Computed values

When a Pb atom occupying a Ga lattice site in β-Ga2O3 (Ga site with 6 O ligands, mean bond length 2.00 Å, net spin moment 1 μB when the charge is 0 and 0 μB when it is -1) is calculated with DD-r2SCAN (remark: one charge is never the lowest (negative U); such barriers missed their lab check, and real ones can be far lower), the classical thermal barrier for electron capture from the 1D configuration-coordinate model, starting charge state 0 is 0.04 eV and the Marcus barrier for electron capture in charge state 0 is 0.03 eV.
We ran one-shot HSE06 on r2SCAN+rVV10 orbitals and geometries on a free-standing (110) film of 6 cation layers cut from rutile (P42/mnm) TiO2 (2×1 cell, bare, doped with 1 Ce for Ti per 38 Å² cell, dopants in the middle layers) (remark: not checked against measurements) and found that its solution energy (taking up fluorite CeO2 and giving off rutile TiO2) is 1.911 eV per Ce.
We ran LAK ΔSCF on r2SCAN geometries on an O atom (neighbours In at 2.06 Å (which has 5 O), In at 2.15 Å (6 O), In at 2.20 Å (6 O), In at 2.36 Å (6 O)) in amorphous oxide of In and Ga in the atomic ratio 2:1 (pristine, quenched model 3) (remark: not checked against measurements; a learned potential made the glass) and found that its O 1s core-level shift (CLS) from the mean O binding energy in the pristine film is 0.27 eV.
We ran r2SCAN+rVV10 on rev-vdW-DF2 geometries on an ordered monolayer of the amine C12H27N (R-NH2 → RNH2*, R = dodecyl) on bare MgO(100) (remark: not checked against measurements; a small difference, which magnifies errors) and found that its energy change per molecule added on taking the packing density from 3.25 to 3.79 per nm² (negative if energy is released) is -1.9 eV and its energy change per molecule added on taking the packing density from 3.79 to 4.55 per nm² (negative if energy is released) is -1.7 eV.
We ran r2SCAN+rVV10//rev-vdW-DF2 on N2 on MeCp-covered Ru(0001) (MeCp coverage 1.9 nm⁻²) (1.59 nm² surface supercell) (remark: the same calculation in rev-vdW-DF2 missed its lab check on clean surfaces) and found that its ΔE_ads (negative for stable adsorption) is -0.92 eV.
We ran HISS + one-dimensional multiphonon theory with HSE06 coupling on an O-site vacancy complexed with a Ge atom occupying a Si lattice site in low quartz (SiO2) (net spin moment: 0 μB for charge +2, 1 μB for charge +1) (remark: one charge is never the lowest (negative U); an unsure charge correction; the carrier changes its orbital on the way; one vibration describes it poorly; from an extrapolated curve; other routes probably dominate; such values missed their lab check badly, and real capture can be far faster) and found that its direct NMP electron capture cross section, 300 K, charge state +2 is 1.3e-17 cm².
When gaseous TiCp(NMe2) (name: (cyclopentadienyl)(dimethylamido)titanium) is calculated with CCSD(T)//ωB97X-D3(BJ) (remark: not checked against measurements), the IE_v is 5.84 eV and the adiabatic ionization energy (AIE) including structural rearrangement of the cation is 5.56 eV.
We ran DD-r2SCAN on Hf on Si's site next to Si on N's site in β-Si3N4 (P63/m) (in its lowest form at each charge) (remark: the pair may not be bound; not checked against measurements) and found that its relaxation volume of the defect with charge -1, electron chemical potential at the VBM is 14.3 Å^3, its charge-state -1 relaxation volume, Fermi level pinned to the conduction band edge is 12.1 Å^3, its dE_f/dε_∥ ((001) biaxial strain, tension positive, charge state -1, E_F = E_VBM) is -379 meV/%, its strain sensitivity of the defect formation energy under [100] uniaxial tensile stress, signed minimum over orientations (q = -1, Fermi level at VBM) is -200 meV/% and its maximum strain derivative of the defect formation energy over orientations, uniaxial tension along [100], charge state -1, Fermi level at the VBM is 28 meV/%.
When the etch step (*Ge)2(*GeH)Si(OH) + H2O(g) → (*Ge)2Si(OH)2 + *GeH2 (H2O breaking the Si-Ge dimer bond) on hydrogen-passivated Si0.5Ge0.5(100)-2×1 surface with a single H bonded to every dimer atom (cleavage of the 2.46 Å bond of the Si initially coordinated by O at 1.66 Å and Ge at 2.39, 2.39 and 2.46 Å, cell area 1.22 nm²) is calculated with HSE06-D3(BJ)//r2SCAN+rVV10 (remark: not checked against measurements; one random arrangement of the alloy), the energy change on adsorption of the intact reactant (negative if bound) is -0.50 eV.
When an In atom (with a share of the trapped electrons; neighbours O at 2.12, 2.14, 2.31 and 2.56 Å; nearest metal In at 2.83 Å; 1.66 Å from the defect) at an O vacancy holding one H (charge -1; as H on metal; the missing O was bonded to 2 In and 2 Zn; nearest metals In at 1.7 Å, In at 2.0 Å, Zn at 2.3 Å, Zn at 2.9 Å and Ga at 3.6 Å) in amorphous mixed oxide of indium, gallium and zinc in the atomic proportions 5:1:3 is calculated with r2SCAN ΔSCF (remark: not checked against measurements; a learned potential made the glass; it may ionize in a larger cell; metals trap two of the electrons, and in HSE06 such forms are almost never as stable as charge +1; without the cell's charged background, about 0.2 eV higher per unit of positive charge), the In 3d core-level shift (CLS) from the mean In binding energy in the pristine film is -0.14 eV.
We ran ωB97M-V/C-PCM//B3LYP-D4 on the aqueous-phase oxidation of GaCl2(H2O)-PH2 (a model cluster for GaP) with H2O2 at the Ga-P bond (with 3 extra water molecules treated explicitly, 1 mol L⁻¹ etchant, oxidation via a multistep mechanism) (remark: this method missed its lab check; the change with temperature is unreliable; B3LYP-D4 and ωB97M-V disagree, so the saddle may be misplaced; probably too high, as this functional overestimates saddles with a long O-O bond; the metal has fewer neighbors than in many solids, so may react far more easily than its film; the metal may hold too few waters; ωB97M-V's barriers on metals are below measured ones) and found that its log₁₀(k_TST/s⁻¹) per bond (80 °C, [etchant] = 1 M) is -1.9.
When rock-salt MgO with 4 Y for Mg and 2 Mg vacancies per 16 formula units (0 K clamped monodomain response, lowest-energy atomic arrangement found, zero-stress geometry in C2, axes a_pc ≤ b_pc ≤ c_pc) is calculated with DFT (PBEsol) (remark: the same calculation in r2SCAN+rVV10 missed its lab check; r2SCAN+rVV10 misses the rise in permittivity seen in real (Be,Mg)O films), the mean static relative permittivity is 23.2, the ε_a(0) is 11.5, the static dielectric tensor component ε_bb is 29.0 and the c-axis static κ is 29.0.
When the etch step *RhCl2 + *Cl → RhCl3(g) (the Rh is an adatom, and takes Cl from the terrace) on Cl-covered Rh(111) (4.0 Cl atoms per nm² on the terrace) (surface unit cell of 0.99 nm²) is calculated with r2SCAN+rVV10 (remark: its electronic state is in doubt; r2SCAN+rVV10's magnetism here may be an artefact), the Bader atomic charge of the reacting chlorine atom in the transition-state structure is -0.43 e.
When He_i diffusion in Al (Fm-3m) is calculated with r2SCAN+rVV10 + harmonic transition-state theory on rescaled r2SCAN geometries and vibrations (remark: not checked against measurements; rough, as the barrier is comparable to kT; most of the impurity would be trapped at vacancies, so a measured diffusivity would be lower), the log10 of the diffusion coefficient in m²/s at 100 °C is -7.8, the log10 of the diffusion coefficient in m²/s at 400 °C is -7.2, the log10 of the diffusion coefficient in m²/s at 800 °C is -6.9, the effective activation energy of diffusivity, −k_B d(ln D)/d(1/T), at 400 °C is 0.10 eV and the log₁₀[D₀/(m² s⁻¹)] at 400 °C is -6.5.
When the reaction Ni(CO)4* → Ni(CO)3* + CO* on Al/Ni-terminated NiAl(110) precovered with 10.7 H per nm² (0.94 nm² cell) is calculated with rev-vdW-DF2 (remark: this method missed its lab check on clean surfaces' barriers; the layer rearranges into a higher form than its reference, and a lower one may exist; the saddle has no imaginary mode on a rigid slab), the activation energy (E_a) relative to the adsorbed reactant state is 0.55 eV.
We ran RPBE on Cl diffusion along the Σ5 (001) twist grain boundary in bcc Mo (remark: the same calculation in r2SCAN missed its lab check) and found that its ΔE_sub of Cl relative to the most stable Cl state there is 0.08 eV, its relative energy of the substitutional Cl–vacancy pair on Mo sites, referenced to the most stable Cl state there is 0.79 eV and its interstitial or interstitialcy Cl defect energy, with the most stable Cl state there as zero is 0.00 eV.
When Rh on In's site in zinc-blende InP (F-43m) (net spin 1 μB at charge +1 and 2 μB at charge 0) is calculated with HSE06 hybrid DFT (remark: the spin is unsure; from an extrapolated curve; such barriers missed their lab check, and real ones can be far lower), the classical thermal barrier for electron capture from the 1D configuration-coordinate model, starting charge state +1 is 0.53 eV and the classical hole capture barrier at charge 0 from the configuration coordinate diagram is 0.16 eV.
We ran DD-PBE0 on HSE06 geometries on a Ni atom occupying a Zr lattice site in monoclinic ZrO2 (charge -1, spin 1/2, about C1 symmetry, nucleus: Zr with 7 O at 2.05 to 2.30 Å, 3.8 Å from the atom with the most spin) (remark: hardly checked against measurements for such a metal; the isotropic part is numerically unsure by about 3 MHz; the isotropic part lacks core polarization) and found that its ⁹¹Zr Fermi contact term A_iso is 4.50 MHz.
We ran LAK ΔSCF on r2SCAN geometries on an O atom (bonded to 2 Si at 1.62 Å with an angle of 126°; 3.4 Å from the defect's centre; 4.2 Å into the amorphous SiO2 from the electrode's outer plane) at interstitial F (1.7 Å into the amorphous SiO2 from the electrode's outer plane) in a stack of Mo(110)/amorphous SiO2/Mo(110) with an excess of 1.8 O atoms nm⁻² (remark: atoms' shifts narrowly missed their lab check; one small model of the interface; the stack has a lower, rebuilt form) and found that its change in the same atom's O 1s binding energy on introducing the defect is -0.05 eV.
When acetic acid adsorbed on bare amorphous Al2O3 (molecularly adsorbed at 0.90 per nm²) is calculated with r2SCAN+rVV10 (remark: one small patch, and a learned potential made the glass; at best metastable, as a reacted form is lower in r2SCAN+rVV10), the Bader charge on the adsorbate (net, positive for electron loss) is -0.06 e and the adsorbate-induced shift of the vacuum level is -0.84 eV.
When interstitial H near the interface of HfO2/SiO2 on Si(110) (0.1 Å into the Si from interface 1, the upper (110) face of Si against SiO2, bonded to 1 O at charge +1, bonded to 1 Si at charge -1) is calculated with HISS (remark: one site in one model; a metastable level in HSE06; its rebonding leaves an atom further out short of a bond; its depth differs with its charge; the same calculation in HSE06 missed its lab check), the E(+1/0) − E_V, with E_V of Si is 1.34 eV.
We ran rev-vdW-DF2//r2SCAN+rVV10 on the reaction O-H* + Hf(NMe2)4 → O-Hf(NMe2)3* + HNMe2 (first ligand exchange) on hydroxylated m-HfO2(-111) (2.3 terminal OH, 2.3 bridging OH and 2.3 H2O nm⁻²) (1.31 nm² surface cell) (remark: r2SCAN+rVV10 missed its lab check on barriers; a barrierless path may exist) and found that its E_a (from the adsorbed state) is -0.01 eV, its TS energy relative to isolated reactants is -1.20 eV and its back-reaction barrier from the surface-bound products is 1.09 eV.
We ran r2SCAN+rVV10 on an F atom (bonded to Pt of the surface; one of 2 alike) of reacted F2 (split into 2 × F (on Pt)) on bare Pt(111) surface (0.94 nm⁻² coverage) (remark: other products may be lower) and found that its F(adsorbate)-Pt(surface) bond distance is 1.94 angstrom and its vertical offset Δz from the highest non-H atom of the pre-adsorption surface is 2.0 angstrom.
We ran ωB97M-V//ωB97X-D3(BJ) on gaseous HfCl2(hmds) (name: (bis(trimethylsilyl)amido)dichlorohafnium) (remark: not checked against measurements) and found that its AEA is 1.04 eV.